DD-r2SCAN run on monoclinic ZnGaInO4 (No. 10), Zn(Ga) center, with its cations ordered, net spin 1 μB at charge 0 and 0 μB at charge -1 finished: transition level above valence band (0/-1) = 1.27 eV, transition level below conduction band (0/-1) = 2.81 eV
ωB97M-V//r2SCAN+rVV10 with a CCSD(T) cluster correction run on amorphous SiO2 with 4.1 OH per nm², etch step (*O)3Si(OH) + HF(g) + NH3(g) → (*O)2SiF(OH) + *OH + NH3(g) (HF breaking the Si-O back bond, with NH3 as the proton's relay), at a site where one Si atom starts bonded to O at 1.60, O at 1.63, O at 1.64, O at 1.64 Å, 1.45 nm² cell (remark: r2SCAN+rVV10 missed its lab check on barriers; a higher saddle may lie on the way; one patch of a glass that a learned potential made; one site of one small amorphous model; the saddle covers only a later part of the step; the surface is metastable, as it has a lower form) finished: activation barrier (from the adsorbed state) = 0.78 eV, transition-state energy (relative to the separated reactants) = -0.77 eV